We ran r²SCAN on Co diffusion along the Σ17 (410)[001] symmetric tilt grain boundary in fcc Cu (remark: this method missed its lab check) and found that its activation energy for diffusion along [001] (including any defect formation energy) is 0.68 eV and its activation energy for diffusion along [14̄0] (including any defect formation energy) is 1.33 eV. When Re diffusion along the (112̄2)[11̄00] symmetric tilt grain boundary in hcp Ru is calculated with RPBE (remark: the same calculation in r2SCAN missed its lab check), the activation energy for diffusion along [11̄00] (including any defect formation energy) is 4.20 eV, the activation energy for diffusion along [112̄3̄] (including any defect formation energy) is 3.32 eV, the change in diffusion activation energy from bulk to boundary (direction of lowest activation energy) is -1.62 eV and the Ea,gb(min) − Ea,bulk + ΔE_seg is -1.67 eV. We ran r²SCAN on Ti diffusion along the fcc Rh Σ3[11̄0](111) STGB (remark: this method missed its lab check) and found that its activation energy for diffusion along [11̄0] (including any defect formation energy) is 3.31 eV, its activation energy for diffusion along [112̄] (including any defect formation energy) is 3.31 eV, its change in diffusion activation energy from bulk to boundary (direction of lowest activation energy) is -0.42 eV and its Ea,gb(min) − Ea,bulk + ΔE_seg is -0.51 eV. When W diffusion along the Σ13 (431)[1̄11] symmetric tilt grain boundary in bcc Mo is calculated with r²SCAN (remark: this method missed its lab check), the activation energy for diffusion along [1̄11] (including any defect formation energy) is 2.95 eV, the activation energy for diffusion along [25̄7] (including any defect formation energy) is 2.95 eV, the change in diffusion activation energy from bulk to boundary (direction of lowest activation energy) is -1.76 eV and the Ea,gb(min) − Ea,bulk + ΔE_seg is -1.75 eV. When Nb diffusion along the coincidence interface of Mo(110) with Ti-terminated TiN(111) (matched at 14:13 surface cells, rotated by 0.8°, TiN strained by 0.2% and -2.7%) is calculated with r²SCAN (remark: this method missed its lab check; an idealized interface), the activation energy for diffusion along [1̄11] (including any defect formation energy) is 4.27 eV, the activation energy for diffusion along [11̄2] (including any defect formation energy) is 4.27 eV, the change in diffusion activation energy from bulk to boundary (direction of lowest activation energy) is -0.17 eV and the Ea,gb(min) − Ea,bulk + ΔE_seg is -0.10 eV. When Cu diffusion along the Σ11 (113)[11̄0] symmetric tilt grain boundary in fcc Al is calculated with RPBE (remark: the same calculation in r2SCAN missed its lab check), the activation energy for diffusion along [11̄0] (including any defect formation energy) is 0.91 eV, the activation energy for diffusion along [332̄] (including any defect formation energy) is 1.10 eV, the change in diffusion activation energy from bulk to boundary (direction of lowest activation energy) is -0.23 eV and the Ea,gb(min) − Ea,bulk + ΔE_seg is -0.29 eV. We ran r²SCAN on O diffusion along the coincidence interface of Ru(0001) with Ti-terminated TiN(111) (16:13 coincidence cell, rotation angle 13.9°, TiN strained by 0.3% and 0.3%) (remark: this method missed its lab check; an idealized interface) and found that its activation energy for diffusion along [21̄1̄0] (including any defect formation energy) is 1.75 eV, its activation energy for diffusion along [011̄0] (including any defect formation energy) is 1.75 eV, its change in diffusion activation energy from bulk to boundary (direction of lowest activation energy) is 0.61 eV and its Ea,gb(min) − Ea,bulk + ΔE_seg is -3.13 eV. We ran PBEsol on S diffusion along the fcc Ir Σ3[11̄0](112) STGB (remark: the same calculation in r2SCAN missed its lab check) and found that its activation energy for diffusion along [11̄0] (including any defect formation energy) is 1.21 eV, its activation energy for diffusion along [111̄] (including any defect formation energy) is 2.65 eV, its change in diffusion activation energy from bulk to boundary (direction of lowest activation energy) is -1.81 eV and its Ea,gb(min) − Ea,bulk + ΔE_seg is -2.93 eV. We ran RPBE on interfacial diffusion of Pt at the Cu(111)/TaN(0001) coincidence interface with N-terminated WC-type TaN (4:3 coincidence cell, rotation angle 30°, TaN strained by -0.6% and -0.6%) (remark: the same calculation in r2SCAN missed its lab check; an idealized interface) and found that its activation energy for diffusion along [1̄01] (including any defect formation energy) is 1.45 eV, its activation energy for diffusion along [12̄1] (including any defect formation energy) is 1.45 eV, its change in diffusion activation energy from bulk to boundary (direction of lowest activation energy) is -0.60 eV and its Ea,gb(min) − Ea,bulk + ΔE_seg is -0.63 eV.